Relaxed structures from a DFT study of an ordered monolayer of the amine C18H39N (R-NH2 → RNH2*, R = octadecyl) on bare RuAl(110)

They can include metastable forms, forms that only their symmetry keeps from distorting, and reference structures, such as a clean host or a free molecule. Many lattices were held, and may come from another functional. Learned potentials proposed many of the starting structures, and made any amorphous part.

A slab (20 Al, 36 C, 78 H, 2 N and 20 Ru atoms), relaxed in rev-vdW-DF2 with the first 20 atoms held:
156
Lattice="-8.9303 8.4196 0 -2.9768 -4.2098 0 0 0 48" pbc="T T F"
Ru -2.977 -2.105 1
Al -4.465 0 1
Al -1.488 0 1
Ru -8.93 2.105 1
Ru -5.954 2.105 1
Ru -2.977 2.105 1
Al -10.419 4.21 1
Al -7.442 4.21 1
Al -4.465 4.21 1
Ru -8.93 6.315 1
Al -4.465 -2.105 3.105
Al -1.488 -2.105 3.105
Ru -5.954 0 3.105
Ru -2.977 0 3.105
Ru 0 0 3.105
Al -7.442 2.105 3.105
Al -4.465 2.105 3.105
Ru -8.93 4.21 3.105
Ru -5.954 4.21 3.105
Al -7.442 6.315 3.105
Ru -2.977 -2.11 5.206
Al -7.435 0 5.199
Al -4.459 -0.007 5.227
Al -1.51 -0.004 5.235
Ru -8.929 2.102 5.202
Ru -5.957 2.109 5.197
Ru -2.98 2.097 5.199
Al -10.39 4.216 5.219
Al -7.468 4.213 5.242
Ru -8.928 6.326 5.205
Al -4.472 -2.119 7.285
Al -1.471 -2.07 7.303
Ru -5.97 0.007 7.321
Al -7.44 2.115 7.311
Al -4.464 2.106 7.293
Ru -11.869 4.224 7.296
Ru -5.922 4.2 7.3
Al -7.432 6.288 7.285
Ru -3.012 -0.006 7.442
Ru -8.949 4.214 7.474
H -5.688 0.102 9.664
N -2.906 0.119 9.667
N -8.775 4.057 9.711
H -11.439 4.193 9.715
H -1.952 0.485 9.766
H -7.812 3.705 9.783
H -2.878 -0.857 9.981
H -3.992 1.879 10.035
H -9.785 2.259 10.071
H -8.757 5.025 10.05
C -3.852 0.888 10.505
C -9.689 3.252 10.553
C -5.189 0.189 10.664
C -11.047 3.913 10.727
H -9.74 6.749 10.703
H -5.027 -0.851 11.019
H -5.048 4.374 11.048
H -6.315 1.941 11.22
H -10.913 4.857 11.284
H -3.415 1.056 11.511
C -9.082 7.224 11.458
C -6.092 0.939 11.639
H -9.245 3.096 11.556
C -7.401 0.222 11.964
H -1.361 0.507 12.049
H -8.557 6.396 11.977
H -2.863 -1.499 12.105
H -4.21 3.384 12.255
C -1.011 -0.45 12.484
H -7.152 4.456 12.457
H -5.538 1.12 12.584
H -8.301 1.98 12.844
C -2.22 -1.249 12.973
C -8.169 0.911 13.092
H -0.377 -0.164 13.346
H -1.882 -2.221 13.381
H -4.951 -1.405 13.434
C -6.555 4.501 13.392
H -3.311 0.494 13.657
H -6.422 3.45 13.715
H -9.29 4.5 13.922
C -3.067 -0.523 14.02
H -7.553 0.898 14.012
H -7.518 6.305 14.106
C -4.364 -1.257 14.363
C -7.337 5.269 14.458
H -4.127 -2.272 14.736
H -4.132 2.8 14.784
C -8.667 4.619 14.833
H -2.468 -0.377 14.941
H -5.457 0.492 15.017
H -8.482 3.593 15.205
C -5.227 -0.525 15.39
H -11.39 4.588 15.394
H -6.713 5.369 15.368
H -9.653 6.428 15.502
C -3.554 2.955 15.718
C -9.448 5.408 15.884
H -3.321 1.942 16.099
H -6.304 2.798 16.133
H -4.646 -0.379 16.321
C -10.761 4.743 16.294
H -7.635 0.495 16.362
H -10.551 3.73 16.689
C -4.426 3.689 16.737
H -1.572 0.487 16.827
H -8.814 5.547 16.781
H -2.837 -1.869 16.934
C -5.726 2.956 17.066
C -2.623 -2.88 17.331
H -5.489 1.944 17.447
H -8.48 2.784 17.507
H -6.824 -0.369 17.67
C -0.956 0.653 17.733
H -6.845 4.697 17.704
H -0.739 -0.356 18.135
C -6.599 3.687 18.086
H -1.998 -2.724 18.232
H -3.677 0.553 18.248
H -4.979 -1.765 18.347
C -7.89 2.943 18.431
C -1.772 1.443 18.755
H -7.64 1.932 18.806
H -7.664 7.001 18.878
H -6.015 3.852 19.012
H -8.994 4.682 19.094
C -3.071 0.745 19.157
C -8.753 3.668 19.464
H -2.838 -0.253 19.578
H -4.133 -2.588 19.659
H -5.797 0.611 19.658
H -4.15 2.528 19.733
C -10.046 2.929 19.804
C -3.907 1.536 20.161
H -6.827 6.12 20.16
H -9.795 6.945 20.24
H -8.165 3.818 20.391
H -11.152 4.657 20.503
C -5.199 0.828 20.566
C -10.906 3.635 20.852
H -4.956 -0.158 21.008
H -7.961 0.718 21.026
H -3.302 1.738 21.066
H -6.275 2.62 21.107
C -9.222 7.094 21.175
C -6.052 1.631 21.548
H -8.973 6.081 21.539
H -10.317 3.766 21.781
H -1.438 0.401 21.858
C -7.356 0.93 21.923
C -1.166 -0.61 22.204
H -2.101 -1.162 22.396
H -7.161 -0.034 22.421
H -5.462 1.833 22.461
H -7.969 1.542 22.603
H -0.638 -0.501 23.165
